Simulation summary

Formula & Space group & Case & Theory & Remark & Result \\
\hline
first intermediate in the aqueous cleavage of the Si-Si bond of Si(SiH3)2(OH)-SiH3 (a cluster model of silicon) by F⁻ & - & 6 further explicit waters, etchant at 1 mol/L, associative path; at this point: adduct & B3LYP-D4/C-PCM & - & interatomic distance r(Si-Si) for the bond to the departing group 2.477 Å; silicon–fluorine distance in the new bond 1.847 Å; angle between the newly bound group and the leaving group at the reaction center 178 ° \\
one F atom replacing one O atom in amorphous In-Ga oxide (In:Ga atomic ratio 1:2) & - & O site, originally CN = 4 with r(O–Ga) = 1.89, 2.10 Å and r(O–In) = 2.21, 2.24 Å, E$_C$ − E$_F$ = 0, w.r.t. ½F$_2$ and ½O$_2$ & HSE06 (relaxed in HSE06) & a learned potential made the glass; not checked against measurements; one site in one model; includes a lasting rearrangement of the glass & E$_f$ (q = -1) 0.41 eV \\
clean TiN(100) vs. a-SiO$_2$ with 4.1 OH/nm² & - & initial uptake of tricarbonyl(1,3-cyclohexadiene)ruthenium after the inhibitor butanal (100 Pa; a full layer wherever it stays), under 10 Pa of precursor & transition-state theory on optB88-vdW//r2SCAN+rVV10 (no better than guessing on published processes) & r2SCAN+rVV10 missed its lab check on sticking probabilities; first steps on ideal surfaces, not a film's selectivity; one patch of a glass that a learned potential made; the limits are for a further step that takes 1 s or no time; the slab has a lower form; this approach missed its lab check on selectivity; uptake on SiO2 may be too low; uptake on TiN(100) may be too low & lower limit of log10(uptake rate on TiN(100) / uptake rate on SiO$_2$) at 150 °C -53.9; lower limit of log10(uptake rate on TiN(100) / uptake rate on SiO$_2$) at 250 °C -43.8; lower limit of log10(uptake rate on TiN(100) / uptake rate on SiO$_2$) at 350 °C -36.9; upper-bound log10 uptake-rate ratio TiN(100)/SiO$_2$ at 150 °C -45.4; upper-bound log10 uptake-rate ratio TiN(100)/SiO$_2$ at 250 °C -35.3; upper-bound log10 uptake-rate ratio TiN(100)/SiO$_2$ at 350 °C -30.1 \\
Cl atom transfer from adsorbed SiCl$_3$I to the Si-terminated TaSi$_2$(10$\bar{1}$2) surface, leaving SiCl$_2$I* & - & - & r2SCAN+rVV10//rev-vdW-DF2 & the same calculation in rev-vdW-DF2 missed its lab check & forward activation barrier from the adsorbed reactant 0.50 eV; E$_{TS}$ relative to the gas-phase reactant 0.00 eV \\
amorphous InGaZnO4 (cooled at 270 K/ps) & - & Ga atom (bonded to 4 O; 3.96 Å from the defect) at an O vacancy (charge 0; the missing O was bonded to 1 In, 2 Ga and 1 Zn; nearest metals In at 1.2 Å, Ga at 1.7 Å, Ga at 2.3 Å, Zn at 2.6 Å and In at 3.6 Å) & r²SCAN & such values missed their lab check; a learned potential made the glass & ⁷¹Ga QCC (C_Q) 12.6 MHz; η$_Q$ 0.47 \\
gas-phase dissociation Sn(NEtMe)2 → Sn(NEtMe) + NEtMe & - & - & PBE0-D3(BJ)//ωB97X-D3(BJ) & not checked against measurements & bond strength (BDE, 0 K) 2.42 eV \\
Cu & Fm$\bar{3}$m, cubic & cleavage along a (111) plane doped with Pt at Cu sites, 4.52 Pt atoms/nm² (1 per 4 primitive surface cells), charge-neutral supercell, cleaved between atomic layers 2.06 Å apart & PBEsol on rescaled r2SCAN geometries & not checked against measurements & ideal work of separation to form two relaxed surfaces 3.24 J/m^2 \\
AlBrCl3 adsorbed on Al-terminated Al3Ti(110) & - & - & rev-vdW-DF2 & some starts fell apart, so it may be short-lived & net atoms-in-molecules (AIM) charge of the adsorbate -0.91 e; adsorption-induced work function shift Δφ for a surface area of 1.4 nm² per adsorbate 0.80 eV; highest-frequency harmonic mode of the adsorbate 548 1/cm \\
Rh3 cluster adsorbed on graphene & - & most stable cluster geometry obtained, surface reaction not included & GGA-PBEsol & the same calculation in r2SCAN+rVV10 missed its lab check & −E$_{form}$ per atom of the adsorbed cluster, relative to isolated adatoms (positive = stable) 1.00 eV; detachment energy of one atom to an isolated adatom 1.87 eV; energy per atom relative to the bulk metal 3.33 eV; binding energy per atom relative to free atoms (positive = bound) 3.34 eV \\
neutral Rb atom interacting with a neutral Au atom in vacuum & - & zero of energy at infinitely separated atoms, lowest electronic state obtained & scalar-relativistic r2SCAN & not checked against measurements & V(r = 2.4 Å) -1.920 eV \\
Si(nPr)Cl3 adsorbed on bare Ru(0001) & - & coverage 0.99 per nm², reacted: split into SiC3H7Cl2 (on Ru) and Cl (on Ru), 1 Si-Cl bond opened & rev-vdW-DF2 & the same calculation in r2SCAN+rVV10 missed its lab check; other products may be lower & reactive chemisorption energy, gas-phase reference (negative = exothermic) -3.01 eV \\
amorphous TiO2 with 4.1 OH per nm² & - & reaction C6H11* + H2 → C6H12 + H* at a full inhibitor layer of 3-hexyne (bound by hexyne + H* → C6H11*; 2.7 per nm²), 1.46 nm² cell & rev-vdW-DF2//r2SCAN+rVV10 & r2SCAN+rVV10 missed its lab check on layers' densities and losses; one patch of a glass that a learned potential made & E$_a$ from the adsorbed state 3.06 eV; transition-state energy referenced to the reactants at infinite separation 2.98 eV; ΔE$_r$ for forming the adsorbed products from the non-interacting reactants -0.66 eV; reaction energy to the fully separated products, referenced to the separated reactants -0.15 eV; gaseous product desorption energy 0.52 eV \\
Si(001)–Al$_2$O$_3$ interface & - & O atom (bonded to 2 Al at 1.70 Å with an angle of 136°; 3.6 Å into the amorphous Al2O3 from the interface) in a stack & PBEsol ΔSCF on HSE06 geometries & atoms' shifts narrowly missed their lab check; one small model of the interface & core-level shift (CLS) of O 1s from its mean binding energy at interior sites of the amorphous Al$_2$O$_3$ -1.55 eV; O 1s binding energy shift without final-state screening, measured from the average line inside the amorphous Al$_2$O$_3$ -1.51 eV; final-state part of the O 1s CLS (vs. a-Al$_2$O$_3$ interior mean) -0.04 eV \\
adsorbed Au cluster of size n = 4 on Ir(111) & - & before reaction with the surface & RPBE & the same calculation in r2SCAN+rVV10 missed its lab check; a larger cell may hold a lower, longer shape & energy of the heaped or upright form less the flat-lying form 0.01 eV \\
aqueous Si–N bond cleavage by F⁻ at a SiH-NH corner site of the Si$_4$(NH)$_6$ cage model of silicon nitride (other corners H-terminated) & - & 3 additional explicit water molecules, 1 M etchant, associative mechanism & B3LYP-D4/C-PCM & this method missed its lab check; ωB97M-V's Si-N barriers are far below those from measured etch rates & ΔG(lower → upper point) at T = 25 °C using the barrier-determining pair from ωB97M-V 46.4 kJ mol⁻¹ \\
OH-terminated amorphous SiO$_2$ (4.1 OH nm⁻²) & - & reaction O-[C4H12NSi]* + Ru(EtCp)(NC4H4) → O-Ru(NC4H4)* + [C4H12NSi]EtCp (Ru(EtCp)(NC4H4) = (ethylcyclopentadienyl)(pyrrolyl)ruthenium) at a full inhibitor layer of bis(dimethylamino)dimethylsilane (bound by SiMe2(NMe2)2 + H* → SiC4H12N* + C2H7N; 2.1 per nm²), less one molecule per cell,, A = 1.45 nm², P = 10 Pa & transition-state theory on HSE06-D3(BJ)//r2SCAN+rVV10 & not checked against measurements; from a constrained structure, not a true saddle; one patch of a glass that a learned potential made; the final products' energy is unknown; the reference layer relaxed to a lower form; the slab has a lower form; with estimated vibrations & log₁₀ of the net reaction rate per surface site (s⁻¹) at 150 °C, side reactions ignored -51.7; log₁₀ of the net reaction rate per surface site (s⁻¹) at 250 °C, side reactions ignored -42.1; log₁₀ of the net reaction rate per surface site (s⁻¹) at 350 °C, side reactions ignored -35.7 \\